Calculated properties

With B3LYP-D4/C-PCM with no outer waters, we obtain for aqueous [Cu(C3H3NS)(H2O)3]⁺ (distorted tetrahedral, singlet, ligand bound by 1 ring N; ligand, in any protonation state: thiazole) a bond length from Cu to the ligand's ring N of 1.952 Å, a shortest bond length from Cu to water of 2.165 Å and a longest bond length from Cu to water of 2.272 Å.
With r2SCAN+rVV10, we obtain for single Cu atom on freestanding 1T-HfS2 monolayer with one S vacancy in the top S layer (adsorbed from above) (remark: this method missed its lab check) a height above the sheet's mid-plane of 1.57 Å.
Calculations on an O atom (bonded to 3 In and 1 Zn; 3.38 Å from the defect) at an O vacancy holding two H (charge +2; as one H on metal and a hydroxyl; the missing O was bonded to 1 In, 1 Ga and 2 Zn; nearest metals Ga at 1.8 Å, Zn at 2.1 Å, In at 2.5 Å, Zn at 2.9 Å and Zn at 3.5 Å) in amorphous indium gallium zinc oxide with an atomic ratio of In:Ga:Zn = 4:2:3 with LAK on r2SCAN geometries (remark: such values missed their lab check; a learned potential made the glass) yield a quadrupole coupling C_Q of ¹⁷O of 2.26 MHz.
With RPBE//r2SCAN+rVV10, we obtain for the reaction Co* + CH3COOH(g) → Co(CH3COO)(g) + 0.5 H2(g) at the added Co atom (originally bonded to 3 Co) on adatom on Co(0001) (1.31 nm² surface cell) (remark: not checked against measurements; its electronic state is in doubt) an overall reaction energy per atom removed of 2.49 eV.
With r2SCAN, we obtain for fcc Cu Σ5(210)[001] STGB (Sb on a host site at the boundary) (one Sb per 0.14 nm² of grain boundary, 0 K tensile test along the boundary normal without Poisson contraction, 30-site bicrystal, smallest width 3.6 Å, boundary separation 12 Å, strain referenced to the pristine bicrystal length, tensile positive) a normal stress (at 18% strain) of 13.4 GPa and a normal stress (at 18.75% strain) of 13.7 GPa.
Calculations on the complex formed by a Ga monovacancy and Al on the Ga site in hexagonal gallium(III) nitride (charge -2, spin 1/2, about C1 symmetry, nucleus: Ga with 4 N at 1.92 to 1.95 Å, 1.93 Å from the atom with the most spin) with HSE06 (remark: the isotropic part lacks core polarization) yield an isotropic ⁶⁹Ga hyperfine coupling a of -97.0 MHz and an axial ⁶⁹Ga hyperfine coupling b (A∥ = a + 2b) of 3.21 MHz.
With ωB97X-D3(BJ), we obtain for the gas-phase oxidative addition Mo(CH2CHCH2)Cp(CO) + SiH2Cl2 → Mo(CH2CHCH2)(SiH2Cl)CpCl(CO) a reaction entropy at 298 K and 1 bar of -194.1 J/(mol K) and a zero-point contribution to the reaction enthalpy of 10.7 kJ/mol.
With r2SCAN+rVV10, we obtain for the etch step (*O)3SiF + H2(g) → (*O)2SiHF + *OH (H2 breaking the Si-O back bond) on SiO2(101) surface in the α-cristobalite phase with a silanol number of 4.9 OH/nm² (single silanols) (1.63 nm² surface cell) a change in the cell's outward dipole (with the products adsorbed, from the surface before the step) of 0.12 e Å.
Calculations on an O atom (bonded to 2 In and 1 Ga; 3.88 Å from the defect) at interstitial H (charge -1; as a hydroxyl; nearest metals Ga at 2.3 Å, Ga at 2.5 Å, Zn at 2.8 Å, In at 2.9 Å and In at 3.0 Å) in InGaZnO4 with an amorphous structure with r2SCAN (remark: not checked against measurements; a learned potential made the glass; it may ionize in a larger cell; metals trap two of the electrons, and in HSE06 such forms are almost never as stable as charge +1; includes a lasting rearrangement of the glass; without the cell's charged background, about 0.2 eV higher per unit of positive charge; with the core hole its sign may differ) yield an initial-state O 1s binding-energy shift (relative to its element's mean in the defect-free film) of 0.30 eV and an initial-state O 1s binding-energy shift (relative to the same atom without the defect) of 0.18 eV.
With ωB97X-D3(BJ), we obtain for gaseous HfCp(OH)2⁺ (singlet, cation of: (cyclopentadienyl)dihydroxohafnium) a zero-point energy of 3.027 eV.
Calculations on Re on Ge's site in GeSi3 (P-4m2) (an ordered alloy) with DD-RSH-CAM (remark: spin-orbit coupling matters here, and is left out; less sure for a partly filled d or f shell; this method missed its lab check) yield a transition level above valence band (0/-1) of 0.31 eV and a transition level below conduction band (0/-1) of 0.58 eV.
With LAK on r2SCAN geometries, we obtain for heavily doped Ge (Fd-3m) with P substituting for 1.85% of the host atoms (8.1×10²⁰ cm⁻³) (periodic dopants in the neutral charge state, undoped r2SCAN lattice vectors, spin-orbit effects omitted, bottom of the conduction band taken at L) (remark: the same calculation in HSE06 missed its lab check) a calculated change in the band gap on doping (between the host-like band edges) of -0.079 eV.